Calculated properties

* monoclinic Bi₂Mn₁₃Ga₄Si₂O₂₈ (C2/m): r²SCAN+U formation enthalpy -2.09 eV atom⁻¹
* hexagonal Zr₂Al₃C₄ (P6₃/mmc): PBEsol formation enthalpy -0.51 eV atom⁻¹
* monoclinic Na₂TiF₅ (P2₁/c): r2SCAN formation enthalpy -3.35 eV atom⁻¹
* monoclinic V₂W₅Mo₅ (C2/m): r2SCAN formation enthalpy -0.07 eV atom⁻¹
* monoclinic BiTeSe (C2/m): r²SCAN+rVV10 formation enthalpy -0.27 eV atom⁻¹
* rhombohedral Cd₂Ga₂Se₅ (R3m): r²SCAN+rVV10 formation enthalpy -0.55 eV atom⁻¹
* rhombohedral BiAsSe₃ (R3m): optB86b-vdW formation enthalpy -0.23 eV atom⁻¹
* triclinic Hf₁₄ZrReO₃₂ (P1): r2SCAN formation enthalpy -3.63 eV atom⁻¹
* orthorhombic Hg(NO₃)I (Pnma): r²SCAN+D4 formation enthalpy -0.37 eV atom⁻¹
* MgAl2GeN4 (I-42m): r2SCAN formation enthalpy -1.15 eV atom⁻¹
* trigonal Hf₃₆MoSn₁₈P₁₇ (P3̄m1): r2SCAN formation enthalpy -0.81 eV atom⁻¹
* monoclinic AgCu₁₆Hg₈Si₇Te₂₄S₈ (Cm): r²SCAN+rVV10 formation enthalpy -0.17 eV atom⁻¹
* Li6Mn2O7 (P-1): r2SCAN formation enthalpy -2.17 eV atom⁻¹
* PtZnGa (Pnma): r2SCAN formation enthalpy -0.55 eV atom⁻¹
* triclinic CoFeTi₄S₈ (P1̄): r2SCAN formation enthalpy -1.33 eV atom⁻¹
* rhombohedral La₂Rh₇ (R3̄m): r2SCAN formation enthalpy -0.48 eV atom⁻¹